Computed values

InPdCoHf in F-43m, substitutional copper on the palladium site (Cu$_{\mathrm{Pd}}$), sublattice concentration 1/8 / r²SCAN (remark: doubtful: the average over energy may be far from the value at the Fermi level itself, and can even change the other way) / spin polarization around the Fermi energy 11.33 %